MgRh₄ZnAl₂ (space group #123); DFT (r2SCAN); ωp: 5.94 eV; √⟨v_F²⟩: 8.32 ×10⁵ m/s; figure of merit ρ0λ: 12.0 ×10⁻¹⁶ Ω m²; lowest plasma frequency ωp: 5.60 eV; maximum Drude plasma frequency: 6.10 eV; resistivity–mean free path product along the best axis: 11.4 ×10⁻¹⁶ Ω m²
PtCOCl₂ (space group #84); r²SCAN+rVV10; E_hull: 104 meV/atom; cohesive energy: 4.54 eV per atom; theoretical density: 4.69 g/cm^3; formation energy E_f calculated with spin–orbit coupling (SOC): -0.669 eV per atom
Bi(TeO3)I (space group P21/c); r²SCAN+rVV10; stiffness matrix element C46: -3.6 GPa
Na₂Co(PO₄)F (space group #176); r²SCAN+U; E_hull: 0.0 meV/atom; theoretical density: 3.49 g/cm^3
Ta5Nb6W (space group Immm); DFT (r2SCAN); average partial charge on tantalum by Bader partitioning: -0.06 e; average partial charge on niobium by Bader partitioning: 0.21 e; average partial charge on tungsten by Bader partitioning: -0.94 e
Fe₅Co (space group #164); DFT (r2SCAN); Bader volume averaged over Fe sites: 11.4 Å3; Bader volume averaged over Co sites: 12.1 Å3
ScPtGaGe (space group Cmc21); DFT (r2SCAN); CIELAB lightness L*: 77; CIE a*: 1; b* value: 0.00; chroma C*: 1
Cs₄Au₆S₅ (space group #157); r²SCAN+rVV10; shortest Au–S distance: 2.31 Å; shortest Cs–S distance: 3.48 Å
MgSnTeO₆ (space group #163); DFT (r2SCAN); average partial charge on magnesium by Bader partitioning: 1.76 e; average partial charge on tin by Bader partitioning: 2.65 e; average partial charge on tellurium by Bader partitioning: 3.47 e; average partial charge on oxygen by Bader partitioning: -1.31 e
Cs₄ScPu₃S₈ (space group #166); r²SCAN+rVV10; m(Sc): 0.03 μB; m(Pu): 4.73 μB
BaCa2F6 (space group C2/m); DFT (r2SCAN); slope of Eg versus pressure: 45.4 meV/GPa; theoretical volume deformation potential of the band gap aV: -1.83 eV; theoretical slope of the minimum direct gap vs. ln(V/V0): -1.83 eV; K: 40.3 GPa
CaAgAuIn (space group #216); DFT (r2SCAN); stiffness matrix element C11: 84.6 GPa; stiffness matrix element C12: 60.1 GPa; stiffness matrix element C44: 26.4 GPa
KAcCu₂H₆ (space group #15); DFT (r2SCAN); E_form: -0.3 eV per atom
Sc₂Fe₃Si₅ (space group #72); DFT (r2SCAN); E_form: -0.5 eV per atom
stannite-type Cu₂FeGeSe₄; DFT (r2SCAN); n-type DOS effective mass: 3.5 m_e; conduction band effective density of states Nc at room temperature: 1.6e+20 cm^-3; energy separation to the next conduction band of the same spin: 0.22 eV; hole effective mass: 1.2 m_e; hole density-of-states effective mass: 1.4 m_e; VB effective density of states at room temperature: 4.2e+19 cm^-3
CsLiHfSe3 (space group Cmcm); r²SCAN+rVV10; absolute value of eQV_zz/h at the lithium nucleus: 0.019 MHz; highest-frequency Li NQR line: 0.009 MHz; EFG Vzz (Hf): 6.88 ×10²¹ V/m²; quadrupole asymmetry parameter for hafnium: 0.16; absolute value of eQV_zz/h at the hafnium nucleus: 561 MHz; highest-frequency Hf NQR line: 120 MHz